Benchmark for Chevrel-phase LuMo6Se8

Band gap: calculated: DFT (r2SCAN) 0.00 eV | lab: 0 eV (PbMo6S8 type, a metal, no gap)